DFT results

half-Heusler YNiBi, -2% biaxial strain in the (001) plane
functional: optB88-vdW
calculated minimum vertical band gap: 0.777 eV